Computed values

Formula, Case, Functional, Remark, Hf-F distance at the transition state (a bond that the reaction forms) [Å], N-Ti distance at the transition state (a bond that the reaction forms) [Å], Hf-N distance at the transition state (a bond that the reaction breaks) [Å], "F-Ti distance at the transition state (a bond that the reaction breaks, shortest of 3) [Å]", "F-Ti distance at the transition state (a bond that the reaction breaks, longest of 3) [Å]", Lower bound on the transition state's imaginary frequency [cm-1]
TiN(111) with F adsorbed at full coverage in the would-be N positions of the next layer, "reaction F* + HfCp(NMe2)3 → NMe2* + Hf(C5H5)F(NMe2)2 (HfCp(NMe2)3 = (cyclopentadienyl)tris(dimethylamido)hafnium), supercell area of 0.93 nm²", r²SCAN+rVV10, a structure isn't fully relaxed; crowded by its periodic images, 2.24, 2.17, 3.09, 2.16, 3.13, 75